Calculations on the (100) surface of HfTi2C (Cmmm) (11.4 Å film) with HSE06 hybrid DFT (remark: doubtful: it includes the strain energy of another functional's geometry) yield a γ_surf of 1.94 J/m2.

With MACE-MPA-0 (machine-learned potential), we obtain for an AgP3O8(110) slab (C2/m, monoclinic) (4.1 Å thick film) a γ_surf of 0.24 J/m2.

Calculations on the (10-10) surface of Pd3Ni3Ge2Si (P-62m) (5.4 Å film) with SevenNet-0 (machine-learned potential) yield a γ_surf of 1.32 J/m2.

Calculations on a TiNbV(110) slab (P4/nmm, tetragonal) (8.9 Å thick film) with r2SCAN+rVV10 yield a γ_surf of 2.43 J/m2.

Calculations on a Tl2RuCl2Br4(110) slab (C2/m, monoclinic) (11.3 Å thick film) with SevenNet-l3i5 (machine-learned potential) yield a γ_surf of 0.03 J/m2.

With r2SCAN meta-GGA, we obtain for the (10-10) surface of BaNi2Si (P63/mmc) (13.9 Å film) a γ_surf of 1.32 J/m2.

With PET-MAD-S 1.6 (machine-learned potential), we obtain for the (100) surface of RbAuSe (Cmcm) (10.1 Å film) a γ_surf of 0.21 J/m2.

With r2SCAN meta-GGA, we obtain for a CoNi2Al2(001) slab (I4/mmm, tetragonal) (7.2 Å thick film) a γ_surf of 2.47 J/m2.